Simulation summary

Q: What does B3LYP-D4/C-PCM with no outer waters give for [Zr(C10H12N2O8)(H2O)2]⁰(aq) (dodecahedral, singlet, ligand bound by 2 amine N and 4 carboxyl O; ligand, in any protonation state: ethylenediaminetetraacetate)?
A: The length of the shortest bond between Zr and a carboxyl O of the ligand is 2.114 Å, the longest Zr–O coordination bond length to a carboxyl donor atom is 2.147 Å, the bond length d(Zr–N) to the amine donor is 2.462 Å and the Zr–Ow bond distance is 2.325 Å.